Calculated properties

MgMnCu₂S₄ [I-42m, #121]
functional: LDA
DOS within ~0.4 eV of E_F: 0.357 states/eV per atom
spin polarization P close to the Fermi level: 86.09 %
largest on-site spin moment: 3.020 μB

Ti₄Ru₅Ge (110) [P4/mmm, #123], 8.6 Å thick layer
functional: PBEsol
γ_surf: 2.5 J m-2